{"formula": "In3 Lu1(111)", "sg": "Pm-3m", "case": "slab thickness = 5.2 Å", "xc": "r²SCAN", "remark": "doubtful", "DOS near EF (about ±0.2 eV) [states/eV per atom]": 0.735}
{"formula": "Co1 Fe1", "sg": "R-3m", "xc": "PBE", "DOS near EF (about ±0.2 eV) [states/eV per atom]": 1.179, "mean Fermi velocity ⟨vF⟩ [10⁵ m/s]": 2.780, "spin polarisation of the electronic states near the Fermi level [%]": -38.95, "largest on-site spin moment [Bohr magnetons]": 2.356, "experiment": "Co1 Fe1 (Pm-3m): ordered moment 2.9 μB (for Fe)"}
{"formula": "aluminum (Al)", "case": "(111) surface slab, thickness: approx. 12 Å", "xc": "PBE+D3", "remark": "doubtful: the k-mesh, or the interpolation on it, may be too coarse", "DOS near EF (about ±0.2 eV) [states/eV per atom]": 0.474}
{"formula": "Sn2 V1(010)", "sg": "Fddd", "case": "slab thickness = 9.5 Å", "xc": "PBE", "DOS near EF (about ±0.2 eV) [states/eV per atom]": 0.798}
{"formula": "Mo2GeSi3", "sg": "Amm2", "case": "(010) surface, 9.1 Å film", "xc": "PBE", "DOS near EF (about ±0.2 eV) [states/eV per atom]": 0.474}
{"formula": "face-centered cubic cadmium", "xc": "PW91", "DOS near EF (about ±0.2 eV) [states/eV per atom]": 0.348, "mean Fermi velocity ⟨vF⟩ [10⁵ m/s]": 15.04}
{"formula": "Pb1 Sn1 Te4 Tl2(100)", "sg": "C2/m", "case": "slab thickness = 14.8 Å", "xc": "PBEsol", "DOS near EF (about ±0.2 eV) [states/eV per atom]": 0.351}
{"formula": "fluorite-type cobalt disilicide(110)", "sg": "Fm-3m", "case": "slab thickness = 5.6 Å", "xc": "LDA", "DOS near EF (about ±0.2 eV) [states/eV per atom]": 0.483}
{"formula": "α-Sr2CrO4", "sg": "I4/mmm", "case": "(001) surface, 18.8 Å film", "xc": "PBE", "DOS near EF (about ±0.2 eV) [states/eV per atom]": 0.384, "spin polarisation of the electronic states near the Fermi level [%]": 96.88, "largest on-site spin moment [Bohr magnetons]": 1.728}
{"formula": "H1 Sn3", "case": "nanosheet", "xc": "PW91", "DOS near EF (about ±0.2 eV) [states/eV per atom]": 0.029}
{"formula": "ZrTiSe2Te2", "sg": "Pm", "xc": "PBE+D3(BJ)", "DOS near EF (about ±0.2 eV) [states/eV per atom]": 0.316}
{"formula": "C5 Mo6(110)", "sg": "C2/m", "case": "slab thickness = 8.9 Å", "xc": "r²SCAN", "DOS near EF (about ±0.2 eV) [states/eV per atom]": 0.432}